Calculations on Mo2CrSi2 [P4/mbm] with PBEsol yield a net spin moment of 0.0 Bohr magnetons per atom.

With LAK, we obtain for MgZn2P2 [P-3m1] a net spin moment of 0.0 Bohr magnetons per atom.

With r2SCAN+U, we obtain for rhombohedral Ni2ScNbO6 [R32] a net spin moment of 0.0 Bohr magnetons per atom.

With r²SCAN, we obtain for orthorhombic Tl2Ba2GeSe5 [Immm] a net spin moment of 0.0 Bohr magnetons per atom.

Calculations on hexagonal ThGaSi [P-6m2] with r²SCAN yield a net spin moment of 0.0 Bohr magnetons per atom.

Calculations on spinel CdGa2O4 with r2SCANh yield a net spin moment of 0.0 Bohr magnetons per atom.

Calculations on orthorhombic Ti3W4B8 [Imm2] with r²SCAN yield a net spin moment of 0.0 Bohr magnetons per atom.

Calculations on rhombohedral AgTiO2 [R-3m] with r2SCAN+U yield a net spin moment of 0.0 Bohr magnetons per atom.

Calculations on monoclinic Sb3Te5 [P2/c] with r2SCAN+rVV10 yield a net spin moment of 0.0 Bohr magnetons per atom.

Calculations on monoclinic GeSbSe4 [C2/c] with r2SCAN+rVV10 yield a net spin moment of 0.0 Bohr magnetons per atom.

Calculations on cubic MoMn3C [Pm-3m] with r²SCAN yield a net spin moment of 0.0 Bohr magnetons per atom.

Calculations on Be4SiN4 [Pmm2] with r²SCAN yield a net spin moment of 0.0 Bohr magnetons per atom.